{"formula": "monoclinic calcium hafnium titanium nitride CaHf₂Ti₂N₅", "sg": "#12", "xc": "DFT (r2SCAN)", "shear modulus G [GPa]": 168, "elastic modulus (E) [GPa]": 406}
{"formula": "monoclinic zinc hafnium tantalum oxide ZnHfTa₂O₈", "sg": "#15", "xc": "DFT (r2SCAN)", "shear modulus G [GPa]": 72, "elastic modulus (E) [GPa]": 189}
{"formula": "Ba2ZnHfGeO3", "sg": "P4/nmm", "xc": "DFT (r2SCAN)", "shear modulus G [GPa]": 59, "elastic modulus (E) [GPa]": 147}
{"formula": "tetragonal platinum thorium telluride PtThTe", "sg": "#129", "xc": "r2SCAN+rVV10", "shear modulus G [GPa]": 24, "elastic modulus (E) [GPa]": 67}
{"formula": "tetragonal lithium aluminum telluride", "sg": "#115", "xc": "r2SCAN+rVV10", "shear modulus G [GPa]": 14, "elastic modulus (E) [GPa]": 38}
{"formula": "hexagonal zirconium niobium nitride Zr₂Nb₃N₆", "sg": "#193", "xc": "DFT (r2SCAN)", "shear modulus G [GPa]": 170, "elastic modulus (E) [GPa]": 420}
{"formula": "monoclinic cesium silver iodide CsAg₂I₃", "sg": "#4", "xc": "DFT (r2SCAN)", "shear modulus G [GPa]": 5, "elastic modulus (E) [GPa]": 14}
{"formula": "monoclinic Li₄ScCr₃Si₄O₁₆", "sg": "#3", "xc": "r2SCAN+U", "shear modulus G [GPa]": 110, "elastic modulus (E) [GPa]": 274}
{"formula": "ScCu4Al", "sg": "F-43m", "xc": "DFT (r2SCAN)", "shear modulus G [GPa]": 67, "elastic modulus (E) [GPa]": 173}
{"formula": "monoclinic barium molybdenum oxide BaMo₂O₅", "sg": "#10", "xc": "DFT (r2SCAN)", "shear modulus G [GPa]": 123, "elastic modulus (E) [GPa]": 305}
{"formula": "LiNi15Si6Te6", "sg": "P-31m", "xc": "DFT (r2SCAN)", "shear modulus G [GPa]": 30, "elastic modulus (E) [GPa]": 78}
{"formula": "rhombohedral potassium tantalum nitride KTaN₂", "sg": "#146", "xc": "DFT (r2SCAN)", "shear modulus G [GPa]": 21, "elastic modulus (E) [GPa]": 51}
{"formula": "tetragonal intermetallic LiHfPd₂", "sg": "#139", "xc": "DFT (r2SCAN)", "shear modulus G [GPa]": 33, "elastic modulus (E) [GPa]": 93}
{"formula": "orthorhombic Cu₃B₅O₉", "sg": "#19", "xc": "DFT (r2SCAN)", "shear modulus G [GPa]": 73, "elastic modulus (E) [GPa]": 159}
{"formula": "tetragonal Hf₁₃Ta₂WC₉N₇", "sg": "#123", "xc": "DFT (r2SCAN)", "shear modulus G [GPa]": 186, "elastic modulus (E) [GPa]": 455}
{"formula": "tetragonal intermetallic CoNi₂Cu₄", "sg": "#139", "xc": "DFT (r2SCAN)", "shear modulus G [GPa]": 73, "elastic modulus (E) [GPa]": 193}